Computed values

When an O atom (bonded to 2 Ga and 1 Zn; 3.38 Å from the defect) at an O vacancy holding two H (charge +2; as one H on metal and a hydroxyl; the missing O was bonded to 2 In and 1 Zn; nearest metals In at 2.0 Å, Zn at 2.5 Å, Zn at 2.8 Å, Zn at 3.7 Å and Ga at 4.0 Å) in low-density amorphous InGaZnO4 (4.75 g/cm³) is calculated with r2SCAN (remark: such values missed their lab check; a learned potential made the glass; includes a lasting rearrangement of the glass), the quadrupole coupling C_Q of ¹⁷O is 4.21 MHz and the field-gradient asymmetry η is 0.88.
We ran HSE06 on r²SCAN geometries on an O atom (of a hydroxyl; neighbours Ga at 2.01 Å (which has 5 O), In at 2.21 Å (7 O), In at 2.46 Å (6 O); H at 0.971 Å; 0.97 Å from the defect) at interstitial H (charge -1; as a hydroxyl; nearest metals Ga at 2.7 Å, Zn at 2.7 Å, In at 2.9 Å, In at 2.9 Å and In at 3.1 Å) in amorphous In-Ga-Zn oxide (In:Ga:Zn = 2:2:1) (remark: such values missed their lab check; a learned potential made the glass; metals trap two of the electrons, and in HSE06 such forms are almost never as stable as charge +1) and found that its quadrupole coupling C_Q of ¹⁷O is -6.85 MHz and its field-gradient asymmetry η is 0.55.